First-principles data

When Ga8Te3Se5 [Cm] is calculated with rVV10, the ΔEf is -0.45 eV per atom.
We ran DFT-r2SCAN on hexagonal NiRu7 [P-6m2] and found that its ΔEf is 0.07 eV per atom.